Simulation summary

Task: estimate the HSE result for a substitutional carbon impurity complexed with a substitutional gold impurity in Si-I (M_tot = 1 μ_B at q = 0, M_tot = 2 μ_B at q = -1) (remark: the spin is unsure; such energies were too low in their lab check).
Answer: vertical emission energy for radiative electron capture at charge state 0 0.41 eV, vertical electron photoionization energy of the defect in charge state -1 0.64 eV, vertical PL energy, valence band hole captured by the defect at q = -1 0.50 eV and Franck-Condon photoionization energy for hole release from charge 0 0.73 eV

Q: What does r²SCAN give for a vacancy of O in HfZrO4 in Pc (on the O site with 2 Hf + 1 Zr neighbours at a mean 2.11 Å, net spin 0 μB at charge +2 and 1 μB at charge +1) (remark: the host also self-traps holes; such energies were too low in their lab check)?
A: The vertical PL energy, valence band hole captured by the defect at q = +1 is 1.85 eV and the Franck-Condon photoionization energy for hole release from charge +2 is 4.03 eV.

Q: What does r²SCAN give for carbon in an interstitial position in m-HfO2 (net spin moment: 1 μB for charge +3, 0 μB for charge +2, metastable defect configuration for charge +2) (remark: one charge is never the lowest (negative U); such energies were too low in their lab check)?
A: The vertical emission energy for radiative electron capture at charge state +3 is 1.19 eV.

Task: estimate the HISS result for Cr on Al's site in alpha-Al2O3 in R-3c (net spin 3 μB at charge 0 and 4 μB at charge -1) (remark: such values missed their lab check).
Answer: vertical emission energy for radiative electron capture at charge state 0 1.36 eV, vertical electron photoionization energy of the defect in charge state -1 4.82 eV, vertical PL energy, valence band hole captured by the defect at q = -1 4.62 eV and Franck-Condon photoionization energy for hole release from charge 0 8.09 eV

Q: What does DD-r2SCAN give for iridium in an interstitial position in β-Si3N4 in #176 (M_tot = 0 μ_B at q = +3, M_tot = 1 μ_B at q = +2) (remark: such values missed their lab check)?
A: The vertical emission energy for radiative electron capture at charge state +3 is 4.88 eV and the Franck-Condon photoionization energy for hole release from charge +3 is 2.07 eV.

Task: estimate the DD-r2SCAN result for Te on O's site in β-Ga2O3 in C2/m (on the O site with 3 Ga neighbours at a mean 1.91 Å, net spin 1 μB at charge +3 and 0 μB at charge +2) (remark: one charge is never the lowest (negative U); such values missed their lab check).
Answer: vertical emission energy for radiative electron capture at charge state +3 2.21 eV and vertical electron photoionization energy of the defect in charge state +2 4.57 eV

Q: What does r²SCAN give for C on Si's site next to interstitial H in 4H-SiC in P63mc (on the hexagonal site of Si, net spin 0 μB at charge +1 and 1 μB at charge 0, in a metastable form at charge +1) (remark: such energies were too low in their lab check)?
A: The vertical emission energy for radiative electron capture at charge state +1 is 1.24 eV, the vertical electron photoionization energy of the defect in charge state 0 is 1.87 eV, the vertical PL energy, valence band hole captured by the defect at q = 0 is 0.74 eV and the Franck-Condon photoionization energy for hole release from charge +1 is 1.37 eV.

Task: estimate the HISS result for a nickel substitutional on indium in cubic In2O3 (at the In site with 6 O neighbors (average distance 2.18 Å), spin moment 0 μB in the +1 charge state and 1 μB in the 0 charge state) (remark: a lower electronic state was found; such values missed their lab check).
Answer: vertical emission energy for radiative electron capture at charge state +1 1.17 eV

Task: estimate the DD-r2SCAN result for antisite gallium on the nitrogen sublattice in hexagonal GaN (M_tot = 3 μ_B at q = +1, M_tot = 2 μ_B at q = 0) (remark: such values missed their lab check).
Answer: vertical emission energy for radiative electron capture at charge state +1 0.74 eV, vertical electron photoionization energy of the defect in charge state 0 1.91 eV, vertical PL energy, valence band hole captured by the defect at q = 0 1.78 eV and Franck-Condon photoionization energy for hole release from charge +1 2.95 eV

Q: What does DD-r2SCAN give for a manganese substitutional on silicon in zinc-blende Si0.5Ge0.5 in #216 (ordered alloy, total magnetic moment 3 μB for q = 0 and 4 μB for q = -1) (remark: may be a broken-symmetry spin state; such values missed their lab check)?
A: The vertical emission energy for radiative electron capture at charge state 0 is 0.62 eV, the vertical electron photoionization energy of the defect in charge state -1 is 0.76 eV, the vertical PL energy, valence band hole captured by the defect at q = -1 is 0.34 eV and the Franck-Condon photoionization energy for hole release from charge 0 is 0.48 eV.

Task: estimate the HSE result for Mo on C's site in C in Fd-3m (net spin 1 μB at charge +1 and 2 μB at charge 0) (remark: such energies were too low in their lab check).
Answer: vertical emission energy for radiative electron capture at charge state +1 4.39 eV, vertical electron photoionization energy of the defect in charge state 0 4.59 eV, vertical PL energy, valence band hole captured by the defect at q = 0 0.71 eV and Franck-Condon photoionization energy for hole release from charge +1 0.91 eV

Q: What does DD-r2SCAN give for a missing oxygen atom complexed with a tin substitutional on indium in InGaZnO4 in #10 (ordered cations, In-site coordination 6 O (2.19 Å mean) and O-site coordination 3 In + 1 Zn (2.12 Å mean), magnetic moment 1 μB at charge +2 and 0 μB at charge +1) (remark: one charge is never the lowest (negative U); the pair isn't bound at some charges; such values missed their lab check)?
A: The vertical emission energy for radiative electron capture at charge state +2 is 0.52 eV, the vertical electron photoionization energy of the defect in charge state +1 is 2.61 eV, the vertical PL energy, valence band hole captured by the defect at q = +1 is 1.48 eV and the Franck-Condon photoionization energy for hole release from charge +2 is 3.57 eV.

Q: What does r²SCAN give for a tin substitutional on silicon complexed with a magnesium substitutional on silicon in quartz (SiO2) in #154 (net spin moment: 1 μB for charge -1, 0 μB for charge -2, metastable defect configuration for charge -2) (remark: such energies were too low in their lab check)?
A: The vertical emission energy for radiative electron capture at charge state -1 is 2.54 eV, the vertical electron photoionization energy of the defect in charge state -2 is 4.90 eV, the vertical PL energy, valence band hole captured by the defect at q = -2 is 1.71 eV and the Franck-Condon photoionization energy for hole release from charge -1 is 4.06 eV.